With DFT (r2SCAN), we obtain for an As substitutional on Si in α-quartz silicon dioxide (charge -1, atom: O with 1 Si at 1.57 Å and 1 As at 1.94 Å, 1.9 Å from the defect) a ground-state partial charge on oxygen from Bader analysis of -1.49 e and a Δq_Bader(O) relative to the pristine bulk of 0.13 e.